Calculations on an O atom (bonded to 1 In and 2 Ga at 1.85 to 2.21 Å) in low-density amorphous InGaZnO4 (5.53 g/cm³) (defect-free, melt-quenched sample 3) with r²SCAN with semicore states (remark: such values missed their lab check; a learned potential made the glass) yield a C_Q(¹⁷O) of 4.28 MHz.